{"formula": "Al1 F8 Li5", "sg": "Pmc21, orthorhombic", "xc": "DFT-r2SCAN", "mean atomic volume [Å³/atom]": 9.6}
{"formula": "O2 Zr3", "sg": "R-3c, rhombohedral", "case": "(10-11) surface plane", "xc": "DFT-r2SCAN", "E_vac − E_F [eV]": 2.91}